Simulation summary

| Crystal | Space group | Case | Method | Remark | Energy relative to the P4/mmm order with 100% unlike pairs [meV/atom] |
|---|---|---|---|---|---|
| Rh4CuZnGa2 | P4/mmm | P4/mmm order with 33% unlike pairs | SOGGA | doubtful: it includes the strain energy of another functional's geometry | 24.81 |
| MgTiRh4Zn2 | I-4m2 | - | optB86b-vdW | doubtful: it includes the strain energy of another functional's geometry | 12.52 |